Calculated properties

MS-B86bl gives Ca2Al2S5 (#46) a volume per atom of 21.8 Å^3/atom. PBEsol predicts that BaY2Se3 (P-3m1) (on the lattice of BaLa2Se3) has a min. optical phonon freq. at Γ (imag. as negative) of 63.67 cm^-1. PBEsol predicts that Ba2Ca4SeS5 (#12) (remark: doubtful) has an average electron effective mass of 0.40 m0. LDA gives SnZnSeTe (#6) (remark: doubtful: it includes the strain energy of another functional's geometry) an enthalpy of formation of -0.27 eV atom⁻¹. LDA predicts that GaBAsSb (#25) has a calculated band gap E_g of 0.00 eV. r2SCAN predicts that ordered Sn0.5Ge0.25Si0.25O2 (#44) has an average electron effective mass of 0.27 m0. PET-OMat-S+D3(BJ) (machine-learned potential) gives Ag3NbS4 (P-43m) an enthalpy of formation of -0.44 eV atom⁻¹. PET-MAD-S 1.6 (machine-learned potential) gives Ta3ZrC4 (#187) (remark: without LO-TO splitting) a maximum zone-center phonon frequency (no LO-TO splitting) of 682 cm^-1. PET-OMAD-S (machine-learned potential) predicts that InB4N5 (#44) has a compression modulus of 297 GPa. MACE-MPA-0 (machine-learned potential) gives CsRbSrSe2O8 (#160) a volume per atom of 18.1 Å^3/atom. PBEsol+D3(BJ) gives K2HgTe2 (I4/mmm) an average electron effective mass of 0.32 m0. PBEsol gives BAl2N3 (#9) (-2% equibiaxial strain in (100)) a calculated minimum vertical band gap of 3.137 eV. MACE-MPA-0 (machine-learned potential) predicts that Mg2SnZn2O5 (#160) has a volume per atom of 13.4 Å^3/atom. r2SCAN predicts that InGa2AlAs4 (I-42m) has an enthalpy of formation of -0.47 eV atom⁻¹. PBEsol gives TiIr4Al5 (#123) a volume per atom of 13.9 Å^3/atom. r2SCAN gives MgCdZn2Se4 (Amm2) a calculated band gap E_g of 1.74 eV. PET-MAD-S 1.6 (machine-learned potential) gives SrLaAg2Bi2 (#164) a volume per atom of 29.5 Å^3/atom. r2SCAN+SOC predicts that ordered Na2InP0.5Sb0.5 (#38) has a D(E) averaged from about 0.2 eV below to about 0.2 eV above E_F of 0.492 states/eV per atom. AK13 gives BeAg2SnS4 (#82) a hole effective mass (harmonic mean over directions) of 1.216 m0. HSE06 predicts that ScMnAu4 (#123) has a net magnetic moment μ of 0.68 Bohr magnetons per atom. LDA (VWN) predicts that MnSeF (#156) has a net magnetic moment μ of 1.33 Bohr magnetons per atom. r2SCAN predicts that TiCuZnAl (#47) has a volume per atom of 14.2 Å^3/atom. HSE06 predicts that ordered Ba0.5Ca0.5S (#166) (+1.6% equibiaxial strain in (0001)) has a lattice parameter along the a axis of 4.341 Å, a unit cell dimension c of 20.82 Å, a crystallographic density D_x of 3.542 g cm⁻³, a mean nearest-neighbour distance of 3.001 Å, a shortest Ca–neighbor distance in the first coordination shell of 2.949 Å and a longest center-to-vertex distance in the Ca coordination polyhedron of 2.949 Å. PBEsol gives YMnPb (#194) a C13 of 35.17 GPa, a C33 of 81.07 GPa, a C44 of 49.09 GPa, a highest spin moment of any atom of 3.446 μ_B, a Poisson's ratio (Voigt–Reuss–Hill average) of 0.251 and a polycrystalline longitudinal sound velocity of 3.684 km s⁻¹.